At the DD-PBE0 on HSE06 geometries level, the W–Al complex (W_Hf–Al_Zr) in ZrHfO4 (Pc) (polar orthorhombic phase, Hf and Zr in alternate (001) planes, charge -2, spin 3/2, about C1 symmetry, nucleus: Zr with 7 O at 2.05 to 2.24 Å, 3.42 Å from the atom with the most spin) (remark: hardly checked against measurements for such a metal; the isotropic part is numerically unsure by about 3 MHz; the isotropic part lacks core polarization) shows a ⁹¹Zr isotropic hyperfine coupling constant of -5.72 MHz.
At the r²SCAN on HSE06 geometries level, the Sc–C complex (Sc_Zr–C_O) in baddeleyite (ZrO2) (charge 0, spin 1/2, on the O site with 3 Zr at a mean 2.09 Å, about C1 symmetry, nucleus: Zr with 6 O at 2.04 to 2.34 Å and 1 C at 2.41 Å, 2.41 Å from the atom with the most spin) (remark: this charge is never the stable one; the isotropic part is numerically unsure by about 3 MHz; the isotropic part lacks core polarization; in a test radical the isotropic part was over 25% off the all-electron value) shows a ⁹¹Zr isotropic hyperfine coupling constant of -17.7 MHz.